Calculated properties

Crystal & Space group & Case & Functional & Energy of substitution [eV] \\
\hline
Al8Ge & I4/mmm & Zn substituting for Al (next to 11 Al and 1 Ge), 1 in 24 & PET-OMat-S (machine-learned potential) & 0.11 \\